Simulation summary

formula	method	remark	result
SrZrO₃–BaZrO₃ heterointerface, coherently strained to (001)-oriented BaZrO₃	a dielectric-dependent hybrid+SOC	this method failed a lab check: barrier for electrons	electron barrier from the first layer into the second -0.424 eV
Zn₀.₅₆₂₅Cd₀.₁₈₇₅Mg₀.₂₅Se–Zn₀.₈₁₂₅Cd₀.₁₂₅Mg₀.₀₆₂₅Se heterointerface, coherently strained to (001)-oriented Zn₀.₇₅Cd₀.₂₅Se	HSE06+SOC	-	electron barrier from the first layer into the second -0.00610 eV; hole barrier from the first layer into the second -0.160 eV; theoretical first layer's gap 2.32 eV; theoretical second layer's gap 2.16 eV
Al0.4375Ga0.5625As/AlAs0.5625P0.4375 on AlAs0.3125P0.6875(001)	HSE06+SOC	-	electron barrier from the first layer into the second -0.388 eV; hole barrier from the first layer into the second 0.604 eV; theoretical first layer's gap 1.74 eV; theoretical second layer's gap 1.96 eV
In₀.₄₃₇₅Al₀.₅₆₂₅As₀.₅Sb₀.₅–InAs heterointerface, coherently strained to (110)-oriented GaSb	HSE06+SOC	-	electron barrier from the first layer into the second -0.938 eV; hole barrier from the first layer into the second 0.113 eV; theoretical first layer's gap 1.08 eV; theoretical second layer's gap 0.253 eV
Ga₀.₁₂₅In₀.₈₇₅As–GaSb heterointerface, coherently strained to (001)-oriented AlSb	HSE06+SOC	-	electron barrier from the first layer into the second 0.818 eV; hole barrier from the first layer into the second -0.472 eV; theoretical first layer's gap 0.119 eV; theoretical second layer's gap 0.466 eV
Al0.0625Ga0.9375Sb/AlSb on GaSb(001)	HSE06+SOC	-	electron barrier from the first layer into the second 0.398 eV; hole barrier from the first layer into the second 0.418 eV; theoretical first layer's gap 0.640 eV; theoretical second layer's gap 1.46 eV
CdTe/CdSe0.375Te0.625 on MgTe(110)	HSE06+SOC	-	electron barrier from the first layer into the second -0.421 eV; hole barrier from the first layer into the second 0.221 eV; theoretical first layer's gap 1.26 eV; theoretical second layer's gap 1.06 eV
In0.5625Al0.4375P/GaAs0.375P0.5625Sb0.0625 on Al0.0625Ga0.9375As(001)	HSE06+SOC	-	electron barrier from the first layer into the second 0.0519 eV; hole barrier from the first layer into the second -0.591 eV; theoretical first layer's gap 2.20 eV; theoretical second layer's gap 1.66 eV
Ga₀.₀₆₂₅Al₀.₉₃₇₅As–Ga₀.₈₁₂₅In₀.₁₈₇₅As heterointerface, coherently strained to (110)-oriented GaAs	HSE06+SOC	-	electron barrier from the first layer into the second -0.275 eV; hole barrier from the first layer into the second -0.633 eV; theoretical first layer's gap 1.96 eV; theoretical second layer's gap 1.06 eV
GaAs0.1875Sb0.8125/AlSb on GaSb(001)	HSE06+SOC	-	electron barrier from the first layer into the second 0.674 eV; hole barrier from the first layer into the second 0.411 eV; theoretical first layer's gap 0.371 eV; theoretical second layer's gap 1.46 eV
Ga₀.₅₆₂₅In₀.₄₃₇₅As–Ga₀.₄₃₇₅Al₀.₅₆₂₅As heterointerface, coherently strained to (001)-oriented In₀.₂₅Al₀.₇₅As	HSE06+SOC	-	electron barrier from the first layer into the second 0.717 eV; hole barrier from the first layer into the second 0.311 eV; theoretical first layer's gap 0.743 eV; theoretical second layer's gap 1.77 eV
CdSe–MgTe heterointerface, coherently strained to (001)-oriented Zn₀.₅Cd₀.₅Te	HSE06+SOC	-	electron barrier from the first layer into the second 1.81 eV; hole barrier from the first layer into the second -0.0382 eV; theoretical first layer's gap 1.25 eV; theoretical second layer's gap 3.02 eV
Ga₀.₇₅In₀.₂₅As–Ga₀.₂₅In₀.₇₅As heterointerface, coherently strained to (001)-oriented InP	HSE06+SOC	-	electron barrier from the first layer into the second -0.182 eV; hole barrier from the first layer into the second 0.0219 eV; theoretical first layer's gap 0.609 eV; theoretical second layer's gap 0.448 eV
Zn₀.₅Mg₀.₅S₀.₅Se₀.₂₅Te₀.₂₅–Mg₀.₁₂₅Zn₀.₈₇₅Se heterointerface, coherently strained to (001)-oriented GaAs	HSE06+SOC	-	electron barrier from the first layer into the second -0.251 eV; hole barrier from the first layer into the second 0.163 eV; theoretical first layer's gap 2.51 eV; theoretical second layer's gap 2.42 eV
Al₀.₂₅Ga₀.₇₅As₀.₆₈₇₅P₀.₃₁₂₅–GaP₀.₈₇₅As₀.₁₂₅ heterointerface, coherently strained to (001)-oriented GaAs	HSE06+SOC	-	electron barrier from the first layer into the second -0.241 eV; hole barrier from the first layer into the second -7.93e-05 eV; theoretical first layer's gap 1.86 eV; theoretical second layer's gap 1.61 eV
In0.75Ga0.25As/In0.5Ga0.5As on In0.5Al0.5As(001)	HSE06+SOC	-	electron barrier from the first layer into the second 0.144 eV; hole barrier from the first layer into the second 0.0742 eV; theoretical first layer's gap 0.450 eV; theoretical second layer's gap 0.668 eV
β-Ga₂O₃–β-In₀.₅Al₀.₅GaO₃ heterointerface, coherently strained to (010)-oriented β-Al₀.₂₅Ga₁.₇₅O₃	a dielectric-dependent hybrid+SOC	-	electron barrier from the first layer into the second -0.145 eV; theoretical first layer's gap 5.11 eV; theoretical second layer's gap 4.69 eV
CdSe–Zn₀.₆₂₅Mg₀.₃₇₅Se₀.₁₈₇₅Te₀.₈₁₂₅ heterointerface, coherently strained to (110)-oriented CdSe	HSE06+SOC	-	electron barrier from the first layer into the second 1.19 eV; hole barrier from the first layer into the second -0.429 eV; theoretical first layer's gap 1.39 eV; theoretical second layer's gap 2.15 eV
Zn₀.₁₈₇₅Cd₀.₁₂₅Mg₀.₆₈₇₅S–MgS₀.₃₁₂₅Se₀.₄₃₇₅Te₀.₂₅ heterointerface, coherently strained to (001)-oriented Zn₀.₃₁₂₅Mg₀.₆₈₇₅Se	HSE06+SOC	-	electron barrier from the first layer into the second 0.227 eV; hole barrier from the first layer into the second -0.923 eV; theoretical first layer's gap 3.57 eV; theoretical second layer's gap 2.88 eV
Zn₀.₇₅Mg₀.₂₅Se₀.₂₅Te₀.₇₅–CdSe heterointerface, coherently strained to (110)-oriented GaSb	HSE06+SOC	-	electron barrier from the first layer into the second -1.06 eV; hole barrier from the first layer into the second 0.501 eV; theoretical first layer's gap 1.95 eV; theoretical second layer's gap 1.39 eV
GaAs–Ga₀.₃₁₂₅Al₀.₆₈₇₅As heterointerface, coherently strained to (110)-oriented GaAs	HSE06+SOC	-	electron barrier from the first layer into the second 0.252 eV; hole barrier from the first layer into the second 0.393 eV; theoretical first layer's gap 1.30 eV; theoretical second layer's gap 1.95 eV
Ge₀.₃₇₅Si₀.₆₂₅–Sn₀.₀₉₃₇₅Si₀.₉₀₆₂₅ heterointerface, coherently strained to (001)-oriented Si₀.₈₇₅Sn₀.₁₂₅	HSE06+SOC	-	electron barrier from the first layer into the second -0.127 eV; hole barrier from the first layer into the second 0.0539 eV; theoretical first layer's gap 0.847 eV; theoretical second layer's gap 0.774 eV
Si₀.₈₁₂₅Ge₀.₁₂₅Sn₀.₀₆₂₅–Ge₀.₃₇₅Si₀.₆₂₅ heterointerface, coherently strained to (110)-oriented Ge	HSE06+SOC	-	electron barrier from the first layer into the second 0.0860 eV; hole barrier from the first layer into the second -0.0500 eV; theoretical first layer's gap 0.832 eV; theoretical second layer's gap 0.867 eV
AlSb0.0625As0.9375–In0.0625Al0.3125Ga0.625As heterointerface, coherently strained to (001)-oriented AlSb0.0625As0.9375	HSE06+SOC	-	electron barrier from the first layer into the second 0.0175 eV; hole barrier from the first layer into the second -0.283 eV; theoretical first layer's gap 1.86 eV; theoretical second layer's gap 1.59 eV